Computed values

RbPaOCl₄ (C2/m); r2SCAN+rVV10 shifted to the HSE06 gap; RI at 589 nm (along b) 1.80; refractive index n at 589 nm for polarisation normal to (100) 1.83; index of refraction for c-polarized light (589 nm) 1.88
RbLiMgO₂ (C2/m); r2SCAN shifted to the HSE06 gap; RI at 589 nm (along b) 1.68; index of refraction at 589 nm for light polarized 24° from the c-axis 1.70; n (λ = 589 nm, E at 51° to a) 1.72